Simulation summary

1. chlorinated α-Al2O3(0001), with 5.1 terminal Cl and 5.1 bridging OH per nm², recoil ejection of AlCl from the surface, kick along the outward normal to the group fragment of 1 Al and 1 Cl as a whole, which has 3 Al-O bonds to the surface and whose Al lies 2.09 Å below the highest atom, 1.37 nm² cell at 0 K, one trajectory after a recoil of 20.64 eV: r2SCAN molecular dynamics magnetic moment within the fragment of 1 Al and 1 Cl's atomic spheres (at 6.78 fs) 0.00 μB, magnetic moment within the fragment of 1 Al and 1 Cl's atomic spheres (at 13.74 fs) 0.00 μB, magnetic moment within the fragment of 1 Al and 1 Cl's atomic spheres (at 21.14 fs) 0.00 μB, magnetic moment within the fragment of 1 Al and 1 Cl's atomic spheres (at 30.76 fs) 0.27 μB, magnetic moment within the fragment of 1 Al and 1 Cl's atomic spheres (at 41.26 fs) 0.56 μB, magnetic moment within the fragment of 1 Al and 1 Cl's atomic spheres (at 53.26 fs) 0.49 μB